HSE gives tetragonal Li2MnSe4Sn in I-4 ((001) plane strained biaxially by +1.5%) a theoretical band gap of 2.6 eV. In experiments on unstrained Li2MnSe4Sn (orthorhombic), the band gap is 2.03 eV.
r²SCAN predicts that orthorhombic CdPb2S3 in Immm ((001) plane strained biaxially by -1.6%) has a strain energy per atom of 4.443 meV/atom and an average in-plane normal stress (+ tensile, − compressive) of -1.855 GPa.
r2SCAN+SOC predicts that orthorhombic AgCu in Pmmn has a polycrystalline shear wave velocity of 1.740 km/s and a Debye temperature from elastic constants of 239.8 K.
vdW-DF-C09 gives rhombohedral MgNi in R-3m a theoretical band gap of 0.0 eV.
SevenNet-0 (machine-learned potential) gives Hf3Ge3N8 in R-3m (+1.5% biaxial strain in the (11-20) plane) a strain energy per atom of 5.948 meV/atom and an average in-plane normal stress (+ tensile, − compressive) of 5.358 GPa.
HSEsol gives trigonal AcLi2NaP2 in P-3m1 a theoretical band gap of 1.4 eV.
PET-MAD-S 1.6 (machine-learned potential) gives monoclinic In4SSe5 in C2/m a bulk elastic modulus of 44 GPa.
PET-OMat-S (machine-learned potential) gives trigonal In3Rh2 in P-3m1 (at p = 16 GPa) an average volume per atom of 18 Å³/atom.